DFT results

We ran r²SCAN on HSE06 geometries on an iron–phosphorus defect pair (FeGa–PN) in wurtzite gallium mononitride (charge +1, spin 2, about C3v symmetry) (remark: may be spin-contaminated) and found that its total net spin on iron atoms is 3.39 electrons, its total net spin on gallium atoms is 0.14 electrons, its total net spin on nitrogen atoms is 0.59 electrons and its total net spin on phosphorus atoms is -0.12 electrons.
We ran HSE on Fe on Ge's site in rutile GeO2 (P42/mnm) (charge +1, spin 3/2, about D2h symmetry) and found that its total net spin on iron atoms is 2.87 electrons, its total net spin on germanium atoms is 0.03 electrons and its total net spin on oxygen atoms is 0.10 electrons.
When Fe on Ga's site next to Mg on Ga's site in beta-Ga2O3 (C2/m) (charge -1, spin 5/2, on the Ga site with 6 O at a mean 2.00 Å and the Ga site with 6 O at a mean 2.00 Å, about C1 symmetry) is calculated with r²SCAN on HSE06 geometries, the total net spin on iron atoms is 4.18 electrons, the total net spin on gallium atoms is 0.04 electrons, the total net spin on magnesium atoms is 0.00 electrons and the total net spin on oxygen atoms is 0.77 electrons.